Calculated properties

compound, case, functional, remark, highest filled level relative to the wurtzite phase's (aligned at the anions) [eV], lowest empty level relative to the wurtzite phase's (aligned at the anions) [eV]
"h-BN-like Al0.67Sc0.33N with 6.25% Ti and 2.08% compensating vacancies on the cation sublattice, constrained to be planar", "fully relaxed, single Al28Sc16Ti3N48 SQS", HSE06 on r2SCAN+rVV10 geometries, not checked against measurements, 0.63, -0.53
layered hexagonal (held flat) AlN with Ca on 12.5% of the cation sites and Hf on 12.5% of the cation sites, "stress-free, one quasi-random Al36Ca6Hf6N48 cell", HSE06 on r2SCAN+rVV10 geometries, not checked against measurements, 0.42, 0.12
layered hexagonal (held flat) Ga0.75Sc0.25N with Al on 8.33% of the cation sites, "stress-free, one quasi-random Ga32Sc12Al4N48 cell", HSE06 on r2SCAN+rVV10 geometries, not checked against measurements, 0.86, -0.04
ZB Al0.75Sc0.25N containing 2.08% indium (cation basis), "fully relaxed, single Al35Sc12InN48 SQS", HSE06 on r2SCAN+rVV10 geometries, not checked against measurements, -0.16, -0.83
rocksalt-structured GaN with substitutional Zr (12.5% of cation sites) and charge-compensating cation vacancies (4.17% of cation sites), "fully relaxed, single Ga40Zr6N48 SQS", HSE06 on r2SCAN+rVV10 geometries, not checked against measurements, -0.24, -0.19
zinc blende GaN co-doped with 33.3% Zn and 16.7% Nb on the cation sites, "fully relaxed, single Ga24Zn16Nb8N48 SQS", HSE06 on r2SCAN+rVV10 geometries, not checked against measurements, -0.21, -0.50
"zirconium-doped zinc blende AlN, 12.5% of cation sites, with vacancy compensation on 4.17% of cation sites", "fully relaxed, single Al40Zr6N48 SQS", HSE06 on r2SCAN+rVV10 geometries, not checked against measurements, 0.40, -0.48
cubic rocksalt (B1) AlN with 8.33% chromium substitution on the cation sublattice, "fully relaxed, single Al44Cr4N48 SQS", HSE06 on r2SCAN+rVV10 geometries, not checked against measurements; an electronic state is unsure, -0.89, 0.77
cubic rocksalt (B1) AlN with 41.7% indium substitution on the cation sublattice, "fully relaxed, single Al28In20N48 SQS", HSE06 on r2SCAN+rVV10 geometries, not checked against measurements, 0.59, 1.00
zinc blende Al0.75Sc0.25N with B on 4.17% of the cation sites, "stress-free, one quasi-random Al34Sc12B2N48 cell", HSE06 on r2SCAN+rVV10 geometries, not checked against measurements, -0.06, -0.71